First-principles data

r2SCAN+rVV10 predicts that antipolar orthorhombic (Pbca) HfO2 with Ba on 3.12% of the cation sites and compensating vacancies on 1.56% of the O sites (clamped to the polar phase's (111) plane at -2% biaxial strain, in its own lowest orientation, one quasi-random Hf31BaO63 cell) has a mean q_B(Ba) of 1.52 e, a mean q_B(Hf) of 2.72 e and a mean q_B(O) of -1.36 e.
r2SCAN+rVV10 gives vacancy-compensated Ba-doped Pca2₁ ZrO2, Ba on 3.12% of cation sites and vacancies on 1.56% of O sites ((001) film at +3% biaxial strain, one quasi-random Zr31BaO63 cell) a mean q_B(Ba) of 1.54 e, a mean q_B(Zr) of 2.69 e and a mean q_B(O) of -1.35 e.